Cs$_{2}$TiGe$_{3}$O$_{9}$ in #176; derived from HSE06, and from the Bethe-Salpeter equation (on r2SCAN's bands, from G0W0's gap), with any spin-orbit correction; E$_{opt}$ (lowest bright exciton, with any SOC correction) 4.63 eV
A-type praseodymium(III) oxide; derived from HSE06, and from the Bethe-Salpeter equation (on r2SCAN's bands, from G0W0's gap), with any spin-orbit correction; E$_{opt}$ (lowest bright exciton, with any SOC correction) 5.62 eV
Na2TiTeO6 in R3; derived from HSE06, and from the Bethe-Salpeter equation (on r2SCAN's bands, from G0W0's gap), with any spin-orbit correction; E$_{opt}$ (lowest bright exciton, with any SOC correction) 4.21 eV
Pr$_{2}$O$_{2}$S (praseodymium oxysulfide) in #164; derived from HSE06, and from the Bethe-Salpeter equation (on r2SCAN's bands, from G0W0's gap), with any spin-orbit correction; E$_{opt}$ (lowest bright exciton, with any SOC correction) 4.58 eV